Compound, Space group, Functional, Lowest optical phonon at the zone centre (negative if imaginary) [cm⁻¹]
rhombohedral SnGe3Te4, R-3m, GGA-PBEsol, -61.56
orthorhombic SiGe9, Imm2, PET-OMat-S (machine-learned potential), 65.64